a free-standing (-101) film of 8 cation layers cut from monoclinic (P21/c) Hf0.5Zr0.5O2 (Hf and Zr in alternate planes, with 3 H2O taken up on each face per 35 Å² cell) was studied in r²SCAN+rVV10 (remark: not checked against measurements; sensitive to the arrangement of H; the k-mesh can miss a band edge), where its ionisation energy (mean of both faces) equals 6.39 eV, its electron affinity χ (two-surface average) equals 1.98 eV and its calculated band-gap energy (counting any surface states) equals 4.4 eV. Within one-shot HSE06 on r²SCAN+rVV10 orbitals and geometries, an unsupported 8-cation-layer (011) slab cleaved from ferroelectric o-HfO2 (Pca21) (polar axis along c, 3 NH3 adsorbed on each surface per 37 Å² cell) (remark: not checked against measurements; some molecules are loosely bound and turn easily; sensitive to the arrangement of H; the k-mesh can miss a band edge) is found to have an IP of the P+ surface of 4.04 eV, an IP on the negative side of the polarization of 5.22 eV, an electron affinity E_vac − E_C on the side with positive bound polarization charge of 0.78 eV, a P− surface electron affinity of 1.96 eV and a calculated band-gap energy (counting any surface states) of 3.2 eV. a free-standing (001) slab of tetragonal (P42/nmc) ZrO2 with 8 cation layers (top and bottom surfaces each with 2 H2O added per 26 Å², Miller indices of the 3.6 × 3.6 × 5.2 Å cell) was studied in HSE06 on r²SCAN+rVV10 geometries (remark: not checked against measurements; it may have no barrier to the lower form; sensitive to the arrangement of H; only metastable; the k-mesh can miss a band edge), where its ionisation energy (mean of both faces) equals 7.33 eV, its electron affinity χ (two-surface average) equals 1.78 eV and its calculated band-gap energy (counting any surface states) equals 5.5 eV. a free-standing (110) film of 7 cation layers cut from zinc blende (F-43m) ZnO (indexing cell: 4.5 × 4.5 × 4.5 Å, adsorbates: none) was studied in r²SCAN+rVV10 (remark: the same calculation in HSE06 missed its lab check; the k-mesh can miss a band edge), where its average bulk-referenced IP of the two surfaces equals 6.23 eV.